DFT results

According to r2SCAN+rVV10, a C atom (bonded to H, O and 2 C; one of 4 alike) of intact adsorbed Ti(OiPr)4 on adsorbate-free cubic-phase TaN(100) with structural distortion (adsorption density 0.65 nm⁻²) (remark: the thin slab distorts; the surface is metastable, as it has a lower form) has a C-H bond distance of 1.10 Å, a C-O bond distance of 1.43 Å, a bond distance R(C–C) of 1.52 Å and a height above the topmost non-hydrogen atom of the adsorbate-free surface of 2.5 Å.

According to r2SCAN+rVV10, a C atom (bonded to H, 2 C and Zr; one of 5 alike) of intact adsorbed ZrCp(NMe2)3 on surface of dried amorphous SiO2, with exposed Si atoms under strain and 1.4 free OH per square nanometre (adsorption density 0.69 nm⁻²) (remark: one small patch, and a learned potential made the glass; the surface is metastable, as it has a lower form; partly dissociated, with a bond stretched by over 18%; at best metastable, as a reacted form is lower) has a C-H bond distance of 1.08 Å, a minimum bond distance r_min(C–C) of 1.41 Å, a C-C bond length (max) of 1.42 Å, a C-Zr bond distance of 2.55 Å and a height above the topmost non-hydrogen atom of the adsorbate-free surface of 3.2 Å.

According to r2SCAN+rVV10, a C atom (in C2H6Al; bonded to 3 H and Al) of the adsorbed product of the step AlMe3 → AlMe2* + Me* on bare (111)-oriented rhodium surface (adsorption density 1.01 nm⁻²) (remark: the product may have lower forms) has a C-H bond distance of 1.09 Å, a C-Al bond distance of 1.95 Å and a height above the topmost non-hydrogen atom of the adsorbate-free surface of 3.8 Å.

According to r2SCAN+rVV10, a C atom (in C4H10O3P; bonded to 3 H and C) of reacted BuPO3H2 (split into C4H10O3P (on Ti) and H (on Ti)) on clean TiN(100) (adsorption density 0.56 nm⁻²) (remark: other products may be lower) has a C-H bond distance of 1.09 Å, a bond distance R(C–C) of 1.52 Å and a height above the topmost non-hydrogen atom of the adsorbate-free surface of 6.1 Å.

According to r2SCAN+rVV10, a surface C atom (bonded to H and 3 Si; level with the adsorbate-free surface's top heavy atom) beside reacted HF (split into F (on Si) and H (on C)) on clean 4H-SiC(11-20) surface (adsorption density 0.93 nm⁻²) (remark: other products may be lower) has a C-H bond distance of 1.10 Å, a shortest C–Si bond length of 1.83 Å and a longest C–Si bond length of 1.91 Å.

According to r2SCAN+rVV10, a C atom (bonded to H, 2 C and Hf; one of 5 alike) of intact adsorbed HfCp(NMe2)3 on bare (100)-oriented copper surface (adsorption density 0.99 nm⁻²) has a C-H bond distance of 1.08 Å, a minimum bond distance r_min(C–C) of 1.41 Å, a C-C bond length (max) of 1.42 Å, a C-Hf bond distance of 2.57 Å and a height above the topmost non-hydrogen atom of the adsorbate-free surface of 5.2 Å.

At the r2SCAN+rVV10 level, a C atom (bonded to 2 H, C and Zn) of intact adsorbed ZnEt2 on monoclinic ZrO2(-111) hydroxylated to 4.5 bridged OH groups/nm² (adsorption density 0.75 nm⁻²) (remark: a bond of the surface opens) shows a C-H bond distance of 1.10 Å, a bond distance R(C–C) of 1.53 Å, a C-Zn bond distance of 1.99 Å and a height above the topmost non-hydrogen atom of the adsorbate-free surface of 1.5 Å.

At the r2SCAN+rVV10 level, a C atom (in C11H10Co2O5; bonded to H, C and 2 Co) of the adsorbed product of the step CCTBA → CO* + C11H10Co2O5* (CCTBA dissociates at its Co-C bond) on bare (111)-oriented iridium surface (adsorption density 0.98 nm⁻²) (remark: the product may have lower forms) shows a C-H bond distance of 1.08 Å, a bond distance R(C–C) of 1.33 Å, a shortest C–Co bond length of 1.90 Å, a longest C–Co bond length of 1.98 Å and a height above the topmost non-hydrogen atom of the adsorbate-free surface of 4.2 Å.

According to r2SCAN+rVV10, a C atom (in C4H10AlO; bonded to H, O and 2 C) of reacted AlMe2(OiPr) (split into C4H10AlClO (with Cl from the slab, with no bond to the surface) and CH3 (on Ge)) on Cl-terminated Si0.5Ge0.5(100)-(2×1) (one Cl per dimer atom) (adsorption density 0.82 nm⁻²) (remark: one random arrangement of the alloy; other products may be lower) has a C-H bond distance of 1.10 Å, a C-O bond distance of 1.42 Å, a bond distance R(C–C) of 1.52 Å and a height above the topmost non-hydrogen atom of the adsorbate-free surface of 2.5 Å.

According to r2SCAN+rVV10, a C atom (in CH3; bonded to 3 H, and to 3 Co of the surface; one of 3 alike) of the adsorbed product of the step AlMe* → Al* + Me* (earlier: AlMe3 monomer dissociates at its bond to Me, then the fragment gives Me to the face) on bare (0001)-oriented cobalt surface (adsorption density 1.19 nm⁻²) (remark: the product may have lower forms) has a C-H bond distance of 1.11 Å, a shortest adsorbate–surface C–Co distance of 2.17 Å, a d_max(C–Co) to the surface of 2.18 Å and a height above the topmost non-hydrogen atom of the adsorbate-free surface of 1.7 Å.

According to r2SCAN+rVV10, a C atom (bonded to H and 2 C, and to 2 Mo of the surface) of intact adsorbed NiCp2 on bare (110)-oriented molybdenum surface (adsorption density 0.89 nm⁻²) (remark: partly dissociated, with a bond stretched by over 18%; at best metastable, as a reacted form is lower) has a C-H bond distance of 1.10 Å, a minimum bond distance r_min(C–C) of 1.49 Å, a C-C bond length (max) of 1.52 Å, a shortest adsorbate–surface C–Mo distance of 2.21 Å, a d_max(C–Mo) to the surface of 2.61 Å and a height above the topmost non-hydrogen atom of the adsorbate-free surface of 2.0 Å.

According to r2SCAN+rVV10, a C atom (bonded to 3 H and C; C-C 1.53 Å; one of 3 alike) of intact adsorbed SiH3(NiPr2) on clean AlN(10-10) (adsorption density 1.08 nm⁻²) (remark: at best metastable, as a reacted form is lower) has a C-H bond distance of 1.09 Å and a height above the topmost non-hydrogen atom of the adsorbate-free surface of 3.7 Å.

According to r2SCAN+rVV10, a C atom (bonded to 3 H and C) of intact adsorbed Si(nPr)(OMe)3 on O-precovered Ru(0001) (0.25 ML, hcp sites, 2×2) (adsorption density 0.57 nm⁻²) has a C-H bond distance of 1.09 Å, a bond distance R(C–C) of 1.52 Å and a height above the topmost non-hydrogen atom of the adsorbate-free surface of 2.7 Å.

According to r2SCAN+rVV10, a C atom (in C2H5Al; bonded to 3 H and C) of the adsorbed product of the step O-H* + O-AlEt2* → (O)2AlEt* + C2H6 (earlier: AlEt3 monomer binds at O-H and loses Et as C2H6) on amorphous InGaZnO4 with 6.9 OH groups/nm² (adsorption density 0.86 nm⁻²) (remark: one small patch, and a learned potential made the glass; the surface is metastable, as it has a lower form; the product may have lower forms) has a C-H bond distance of 1.10 Å, a bond distance R(C–C) of 1.54 Å and a height above the topmost non-hydrogen atom of the adsorbate-free surface of 0.9 Å.

At the r2SCAN+rVV10 level, a C atom (in C2H3O2; bonded to 3 H and C) of reacted acetic acid (split into C2H3O2 (on Sn) and H (on O)) on clean rutile SnO2(110) (adsorption density 0.78 nm⁻²) (remark: other products may be lower) shows a C-H bond distance of 1.09 Å, a bond distance R(C–C) of 1.49 Å and a height above the topmost non-hydrogen atom of the adsorbate-free surface of 2.6 Å.

According to r2SCAN+rVV10, a C atom (in CH3; bonded to 3 H, and to Ge of the surface) of reacted InMe3 (split into C2H6In (on Ge) and CH3 (on Ge)) on Ge(100)-(2×1), with one H on each dimer atom (coverage 0.78 per nm²) (remark: other products may be lower) has a C-H bond distance of 1.09 Å, a d(C–Ge_surf) of 1.98 Å and a height above the topmost non-hydrogen atom of the adsorbate-free surface of 1.8 Å.